interstitial O atom near the interface of Al2O3 with GaN(0001), 3.2 Å into the GaN from interface 1, the Ga face, (0001), of GaN against Al2O3, bonded to 4 Ga at charge +2, bonded to 2 Ga + 1 N at charge 0 by HISS (remark: one site in one model; includes a wider rearrangement of the stack; the defect moves or rebonds away from this site; the same calculation in HSE06 missed its lab check) → E_t − E_v (+2/0), GaN 1.56 eV
bare W(110), O atom (in C4H10AlO; bonded to C and Al, and to W of the surface) of the adsorbed product of the step AlMe2(OiPr) → AlMe(OiPr)* + Me*, coverage 0.88 per nm² by r²SCAN ΔSCF on r²SCAN+rVV10 geometries (remark: not checked against measurements; the product may have lower forms) → core-level O 1s binding-energy shift (relative to O bonded to C and Al in gaseous AlMe2(OiPr), after adding the adsorbate-free surface's work function) -0.24 eV, initial-state part of the O 1s shift (relative to O bonded to C and Al in gaseous AlMe2(OiPr), after adding the adsorbate-free surface's work function) 2.61 eV, final-state (screening) part of the O 1s shift (relative to O bonded to C and Al in gaseous AlMe2(OiPr), after adding the adsorbate-free surface's work function) -2.85 eV
antiparallel bilayer of CdI2-type ZnCl2 on PtS2 with its upper layer shifted 1/6 of the cell's long diagonal from AbC CbA stacking, sites lettered from the bottom, anions in capitals, strained to a common lattice, AbC AcB is at 1/3 by r²SCAN+rVV10 (remark: not checked against measurements) → relative stacking energy (AbC AcB set to zero) 36.49 meV per unit cell, vdW gap d_vdW (atomic plane to atomic plane) 3.458 Å, electrostatic potential jump from the vacuum below to the vacuum above 97.8 mV
gas-phase abstraction reaction of Ta(CH3)3Cl2 with OH to give Ta(CH2)(CH3)2Cl2 and H2O by CCSD(T)//ωB97X-D3(BJ) (remark: the same calculation in ωB97M-V missed its lab check on transition metals' reaction enthalpies) → molar reaction enthalpy Δ_rH at T = 298 K -87.1 kJ/mol
the gas-phase addition CrO2Cl2 + NH3 → Cr(NH2O)(OH)Cl2 by PW6B95-D3(BJ)//ωB97X-D3(BJ) (remark: not checked against measurements; part of the path wasn't followed, so the barrier may be higher) → relative enthalpy of the triplet transition state for step 1 of 2 at 298 K (separated reactants = 0) 86.3 kJ/mol
isolated Sb adatom on a 1T-HfS2 monolayer by r²SCAN+rVV10 (remark: may depend on the cell and k-mesh) → adatom–S bond length (shortest) at the lowest-barrier diffusion transition state 2.43 Å, z_TS − z_top(clean) for the lowest-barrier hop 2.14 Å, Bader charge at the transition state for the most favourable hop 0.49 e, magnitude of the adatom's Hirshfeld spin moment at the transition state of the lowest-barrier hop 1.38 μB
third transition state in the aqueous cleavage of the Sn-O bond of Sn(OH)3-OZn(OH)(H2O)2 (a cluster model of an oxide of In, Ga, Zn or Sn, such as IGZO or ITO) by H2O2 (keeping its O-O bond), 3 further explicit waters, etchant at 1 mol/L, a path on which the metal first binds the new group; at this point: Sn-O breaks by ωB97M-V/SMD//B3LYP-D4 → bond order (Wiberg) of the Sn–O linkage to the departing fragment 0.06, IAO partial charge of the leaving oxygen atom -1.06 e
Ti-doped antipolar orthorhombic Pbca HfO2 with 6.25% of the cation sites occupied by Ti, clamped to the polar phase's (001) plane at 0% biaxial strain, in its own lowest orientation, one quasi-random Hf30Ti2O64 cell by PBEsol (remark: not checked against measurements) → minimum pseudocubic lattice parameter 4.976 Å, median of the three pseudocubic lattice parameters 4.999 Å, pseudocubic long-axis length 5.219 Å
Si-H bond breaking of Si(CH3)3-H, modeling H-rich SiC or SiCO, by OH⁻ in aqueous medium, 3 further explicit waters, etchant at 1 mol/L, associative path by r²SCAN-D4/SMD//B3LYP-D4 (remark: this method missed its lab check) → effective activation Gibbs energy at 25 °C (maximum rise above the lowest preceding minimum, reactants included) 81.8 kJ/mol, common logarithm of the transition-state theory (TST) rate per bond per second in 1 molar etchant at 25 °C -1.5
gallium zinc oxide (amorphous, 1 Ga per 2 Zn), O atom (bonded to 1 Ga and 3 Zn; 3.75 Å from the defect) at an O vacancy holding one H (charge -1; as H on metal; the missing O was bonded to 1 Ga and 3 Zn; nearest metals Zn at 1.8 Å, Zn at 1.9 Å, Ga at 2.3 Å, Zn at 2.4 Å and Zn at 3.3 Å) by LAK on r²SCAN geometries (remark: such values missed their lab check; a learned potential made the glass; metals trap two of the electrons, and in HSE06 such forms are almost never as stable as charge +1; includes a lasting rearrangement of the glass) → ¹⁷O quadrupole coupling C_Q (eQV_zz/h) 2.59 MHz
β-Ga2O3 [C2/m], Fe on Ga's site next to N on O's site, charge +1, spin 5/2, on the Ga site with 6 O at a mean 2.00 Å and the O site with 3 Ga at a mean 1.87 Å, about Cs symmetry by HSE06 → total iron spin population 4.28 electrons, total gallium spin population 0.04 electrons, total nitrogen spin population 0.10 electrons, total oxygen spin population 0.59 electrons
wurtzite GaN [P63mc], Fe on Ga's site next to a vacancy of Ga, net spin 2 μB at charge 0 and 3 μB at charge -1 by HISS + one-dimensional multiphonon theory with HSE06 coupling (remark: the spin is unsure; may be a broken-symmetry spin state; from an extrapolated curve; other routes probably dominate; such values missed their lab check badly, and real capture can be far faster) → electron capture cross-section σ_n at 300 K via direct multiphonon emission, defect charge q = 0 before capture 1.6e-24 cm², direct non-radiative multiphonon capture cross-section for holes at 300 K, defect initially in charge state -1 1.1e-18 cm²
amorphous In-Zn oxide (In:Zn = 2:1), O atom (bonded to 1 In and 3 Zn; 2.78 Å from the defect) at interstitial H (charge -1; as H on metal; nearest metals Zn at 1.7 Å, In at 1.9 Å, Zn at 2.8 Å, Zn at 3.0 Å and Zn at 3.4 Å) by HSE06 on r²SCAN geometries (remark: such values missed their lab check; a learned potential made the glass; usually not the lowest form at this charge; includes a lasting rearrangement of the glass; the sign means little, as η is near 1) → ¹⁷O quadrupole coupling C_Q (eQV_zz/h) 1.85 MHz
CaF2(111), reaction Ca* + F* + Ga(NMe2)3(g) → Ca(NMe2)* + GaF(NMe2)2(g) at a top Ca atom (originally bonded to 7 F), 1.52 nm² cell by r²SCAN+rVV10 (remark: not checked against measurements) → reaction energy ΔE for taking up the ligand 1.46 eV
COH(a) → OH(a) + C(a), Ni2Al3(10-11), Al termination by optB88-vdW//rev-vdW-DF2 (remark: not checked against measurements) → surface reaction energy ΔE, each adsorbate in its own cell -2.38 eV
Si(001)-(2×1):H surface (termination intact outside the sites involved), band of the rock of SiH3 bonded to Si (mixed with the motion of the slab's own bonds; Si-Cl stretch of Cl bonded to Si; 2 modes per cell) at the reacting site after the step SiH3Cl(g) → SiH3* + Cl* (at the two atoms of one dimer (bare Si and bare Si)), 2.4 nm² cell by PBEsol (remark: not checked against measurements; the product may have lower forms) → integrated IR absorption intensity per cell, polarised along the surface normal 14 km/mol
o-HfO2 [#29], complex formed by a F substitutional on O and a F substitutional on O, charge +1, spin 1/2, on the O site with 3 Hf at a mean 2.10 Å and the O site with 3 Hf at a mean 2.10 Å, about C1 symmetry, nucleus: Hf with 5 O at 2.05 to 2.31 Å and 2 F at 2.17 to 2.31 Å, with the most spin by HSE06 (remark: hardly checked against measurements for such a metal; this charge is never the stable one; the electron may be partly the host's own; the orbital term is left out, and may be large; the isotropic part lacks core polarization) → smallest-magnitude principal value of the ¹⁷⁷Hf hyperfine tensor -1.34 MHz, ¹⁷⁷Hf HFC principal value A_ii (second largest in magnitude) -20.7 MHz, largest-magnitude principal value of the ¹⁷⁷Hf hyperfine tensor -27.4 MHz
gas-phase reaction Hf(N(CH3)2)3Cp + SiH(NH2)3 → HfH(N(CH3)2)3 + Si(NH2)3(cyclo[CHCHCHCHCH]), second reactant: a molecular model of a hydride on nitride; surface modeled: silicon nitride by ωB97M-V//ωB97X-D3(BJ) (remark: not checked against measurements) → molar reaction enthalpy Δ_rH at T = 298 K 150.9 kJ/mol, molar Gibbs energy change on reaction at 100 °C and a pressure of 1 bar 143.0 kJ/mol, molar Gibbs energy change on reaction at 200 °C and a pressure of 1 bar 141.0 kJ/mol, molar Gibbs energy change on reaction at 300 °C and a pressure of 1 bar 139.1 kJ/mol, molar Gibbs energy change on reaction at 400 °C and a pressure of 1 bar 137.1 kJ/mol
Ta(NH)I4* → Ta(HI)NI3* on the N-terminated ε-TaN(10-11) surface by harmonic transition-state theory on rev-vdW-DF2 (remark: this method missed its lab check on barriers; the path's real top is probably higher; probably too high; only an estimate, as no saddle converged) → log10(k_1/s⁻¹), forward step, T = 200 °C -1.3, log10(k_1/s⁻¹), forward step, T = 300 °C 1.5, log10(k_1/s⁻¹), forward step, T = 400 °C 3.5, log₁₀ of the backward rate constant k_b (s⁻¹) at 300 °C 11.1
HCOOH(a) → HCO(a) + OH(a) on Mo(110) precovered with 2.7 × 10¹⁴ CH2CHCH2/cm², 1.12 nm² cell by harmonic transition-state theory on RPBE//rev-vdW-DF2 (remark: any barrier to entering the layer is left out) → base-10 logarithm of the reaction probability per incident gas molecule at 300 °C, if not blocked by the layer -4.7
bare Pt(111), reaction CoCp(CO)2 → Co(C5H5)(CO)* + CO* (dissociative adsorption), 1.07 nm² cell by r²SCAN+rVV10 (remark: its electronic state is in doubt) → ZPE shift of the initial-state adsorption energy (before reaction) 0.00 eV
gas-phase ligand exchange PtH2(MeCp)(CH3) + AlH3 → PtH3(MeCp) + AlH2(CH3) by PBE0-D3(BJ)//ωB97X-D3(BJ) (remark: not checked against measurements; part of the path wasn't followed, so the barrier may be higher) → singlet TS enthalpy at 298 K with respect to the isolated reactants (step 1 of 2) 12.3 kJ/mol
uncovered (100) face of copper, surface Cu atom (bonded to 8 Cu, and to As of the adsorbate; 0.1 Å above the adsorbate-free surface's top heavy atom) beside intact adsorbed AsH3, coverage 0.99 per nm² by r²SCAN+rVV10 → minimum Cu–Cu bond length 2.54 Å, upper end of the Cu–Cu bond-length range 2.55 Å, surface–adsorbate Cu–As bond length 2.37 Å
reactant complex of the oxidative addition Ir(Me-amd)(CO)2 + HI → IrH(Me-amd)I(CO)2 in the gas phase, singlet; Me-amd: N,N'-dimethylacetamidinate by r²SCAN-D4//ωB97X-D3(BJ) (remark: not checked against measurements) → ΔH(298 K) relative to separated reactants -61.3 kJ/mol